We ran HSE06 on cubic Mg-Pd-Ag-In compound MgPdAgIn in F-43m and found that its lowest ω_opt(Γ) (< 0 if imaginary) is 89.34 cm^-1.
We ran HSE06 on HgMg2ZnSeTe3 in Amm2 and found that its volume per atom is 31 Å³ per atom.